{"formula": "Ag8Co", "sg": "I4/mmm", "xc": "GGA-PBEsol", "remark": "not the ground state", "electronic DOS in a window of about ±0.2 eV centered on the Fermi energy [states/eV per atom]": 0.596, "spin polarisation near the Fermi level [%]": -55.33, "modulus of rigidity (Hill average) [GPa]": 32.35, "isotropic Young's modulus in the Voigt–Reuss–Hill (VRH) scheme [GPa]": 89.19, "elastic constant C11 [GPa]": 182.7, "elastic constant C12 [GPa]": 76.17}
{"formula": "NiScW", "sg": "Imma", "xc": "MGGAC", "electronic DOS in a window of about ±0.2 eV centered on the Fermi energy [states/eV per atom]": 0.866, "spin polarisation near the Fermi level [%]": 20.07, "largest on-site spin moment [μB]": 0.468}
{"formula": "As4Bi5Te", "sg": "Immm", "xc": "SCAN", "electronic DOS in a window of about ±0.2 eV centered on the Fermi energy [states/eV per atom]": 0.356}
{"formula": "Y4Zn4AlPb", "sg": "P4/m", "case": "-1.6% biaxial strain in the (100) plane", "xc": "HSE06", "electronic DOS in a window of about ±0.2 eV centered on the Fermi energy [states/eV per atom]": 0.406, "energy relative to the unstrained structure [meV atom⁻¹]": 5.513, "average in-plane stress (tensile positive) [GPa]": -2.415}
{"formula": "SiW", "sg": "P213", "case": "ε = +4.5% along [111], all other strain components zero", "xc": "GGA-PBEsol", "electronic DOS in a window of about ±0.2 eV centered on the Fermi energy [states/eV per atom]": 0.620, "energy relative to the unstrained structure [meV atom⁻¹]": 35.65, "uniaxial stress (+ tensile, − compressive) [GPa]": 17.03}
{"formula": "C4MoNb3", "sg": "R-3m", "xc": "r²SCAN", "electronic DOS in a window of about ±0.2 eV centered on the Fermi energy [states/eV per atom]": 0.391, "modulus of rigidity (Hill average) [GPa]": 207.4, "isotropic Young's modulus in the Voigt–Reuss–Hill (VRH) scheme [GPa]": 511.5, "elastic constant C11 [GPa]": 581.8, "elastic constant C12 [GPa]": 172.8, "elastic constant C13 [GPa]": 204.3}
{"formula": "Cu4IrTi", "sg": "F-43m", "case": "+1.2% biaxial strain parallel to (001)", "xc": "OFR2", "electronic DOS in a window of about ±0.2 eV centered on the Fermi energy [states/eV per atom]": 0.799}
{"formula": "HfN3TaV", "sg": "P3m1", "xc": "r²SCAN", "electronic DOS in a window of about ±0.2 eV centered on the Fermi energy [states/eV per atom]": 0.574}
{"formula": "Tl6Zr", "sg": "Fm-3m", "case": "lattice parameters set to ZrIn6 values", "xc": "OFR2", "remark": "doubtful", "electronic DOS in a window of about ±0.2 eV centered on the Fermi energy [states/eV per atom]": 0.434}
{"formula": "PtZrMoSe6", "sg": "P3m1", "xc": "HSE06", "electronic DOS in a window of about ±0.2 eV centered on the Fermi energy [states/eV per atom]": 0.130}
{"formula": "NbBSe", "sg": "R-3m", "xc": "optB88-vdW", "electronic DOS in a window of about ±0.2 eV centered on the Fermi energy [states/eV per atom]": 0.248}
{"formula": "Ge3PdRu5", "sg": "Amm2", "xc": "r²SCAN", "electronic DOS in a window of about ±0.2 eV centered on the Fermi energy [states/eV per atom]": 0.833}
{"formula": "MoN4Ti2Zr", "sg": "R3m", "case": "-1.5% biaxial strain parallel to (0001)", "xc": "LDA", "remark": "doubtful: the average over energy may be far from the value at the Fermi level itself, and can even change the other way", "electronic DOS in a window of about ±0.2 eV centered on the Fermi energy [states/eV per atom]": 0.444}
{"formula": "Ru2Y3Zn4", "sg": "C2/m", "case": "biaxially strained by +3% in the (001) plane, cell otherwise fixed", "xc": "GGA-PBEsol", "electronic DOS in a window of about ±0.2 eV centered on the Fermi energy [states/eV per atom]": 0.585, "energy relative to the unstrained structure [meV atom⁻¹]": 20.99, "average in-plane stress (tensile positive) [GPa]": 5.558}
{"formula": "Au3YZr2", "sg": "P4/mmm", "xc": "r²SCAN", "electronic DOS in a window of about ±0.2 eV centered on the Fermi energy [states/eV per atom]": 0.992}
{"formula": "Ca2N3V2", "sg": "C2/m", "case": "lattice parameters set to Ca2Fe2N3 values", "xc": "r²SCAN", "electronic DOS in a window of about ±0.2 eV centered on the Fermi energy [states/eV per atom]": 0.312}
{"formula": "GeRu3", "sg": "P63/mmc", "xc": "r²SCAN", "electronic DOS in a window of about ±0.2 eV centered on the Fermi energy [states/eV per atom]": 1.438}
{"formula": "Al4FeMn3", "sg": "P4/mmm", "xc": "GGA-PBEsol", "electronic DOS in a window of about ±0.2 eV centered on the Fermi energy [states/eV per atom]": 0.748, "spin polarisation near the Fermi level [%]": -51.12, "largest on-site spin moment [μB]": 2.017}
{"formula": "AsCuGe2HgP3", "sg": "P1", "xc": "r²SCAN", "electronic DOS in a window of about ±0.2 eV centered on the Fermi energy [states/eV per atom]": 0.462}
{"formula": "Al5CoCuPt", "sg": "P4mm", "xc": "LDA", "electronic DOS in a window of about ±0.2 eV centered on the Fermi energy [states/eV per atom]": 0.488, "spin polarisation near the Fermi level [%]": 4.81, "largest on-site spin moment [μB]": 0.212}
{"formula": "BiCu3S4", "sg": "I-42m", "xc": "r²SCAN", "electronic DOS in a window of about ±0.2 eV centered on the Fermi energy [states/eV per atom]": 0.606}
{"formula": "Cu5Zn2Ga", "sg": "I4/mmm", "case": "+2.4% uniaxial strain along [110]", "xc": "v2-sregTM", "electronic DOS in a window of about ±0.2 eV centered on the Fermi energy [states/eV per atom]": 0.275}
{"formula": "CrMn3Mo4", "sg": "P4/mmm", "case": "lattice parameters set to V4CrMn3 values", "xc": "BEEF-vdW", "electronic DOS in a window of about ±0.2 eV centered on the Fermi energy [states/eV per atom]": 1.103}
{"formula": "Ag3CuSr4Zn2", "sg": "Cm", "xc": "r²SCAN+D3(BJ)", "electronic DOS in a window of about ±0.2 eV centered on the Fermi energy [states/eV per atom]": 0.469}